Crystal, Case, Functional, Remark, Result
"N replacing O, plus added H, near the interface of an amorphous HfO2 layer on amorphous InGa3Zn2O8", distance from interface 1 into the amorphous InGa3Zn2O8: 6.4 Å, HISS, one site in one model; shallow levels aren't counted; the passivant doesn't stay bonded at the defect; includes a wider rearrangement of the stack; its depth differs with its charge, equilibrium trap charge state with E_F at E_v of a-InGa3Zn2O8 2 e; charge state of lowest formation energy at the conduction band minimum of amorphous InGa3Zn2O8 0.00 e
amorphous In-Ga-Zn oxide (In:Ga:Zn = 3:1:2), "Zn atom (neighbours O at 1.84, 1.93 and 1.95 Å; nearest metal Zn at 2.82 Å; 2.22 Å from the defect) at an O vacancy (charge +1; the missing O was bonded to 1 In, 1 Ga and 2 Zn; nearest metals In at 1.8 Å, Zn at 2.2 Å, Zn at 2.6 Å, Ga at 3.0 Å and Ga at 3.6 Å)", HSE06 on r²SCAN geometries, a learned potential made the glass; this form is never the stable one in HSE06, integrated s spin density within the atom's PAW sphere 0.005 electrons; p-electron spin moment of the atom within its PAW sphere 0.012 electrons; d-projected spin population within the atomic PAW sphere 0.008 electrons
homogeneous gas reaction SiH3I + H → SiH3 + HI (abstraction by H), -, r²SCAN-D4//ωB97X-D3(BJ), the same calculation in ωB97M-V missed its lab check on activation energies; the saddle lies below the separated products, H(TS) − H(separated reactants) at 298 K on the doublet (S = 1/2) surface -2.7 kJ/mol
"Al-doped t-ZrO2 (P42/nmc) with 6.25% cation substitution, 1.56% charge-compensating and 1.56% uncompensated O vacancies per O site", "0 GPa, Zr30Al2O62 quasirandom supercell, single configuration", r²SCAN+rVV10, not checked against measurements, mean high-frequency relative permittivity 5.19